crystal; symmetry; functional; formation energy from the elements [eV/atom]
BaLiSeH; P4/nmm; r2SCAN+D4; -1.3
Ba3La4Se9 (barium lanthanum selenide); R3; r2SCAN; -2.3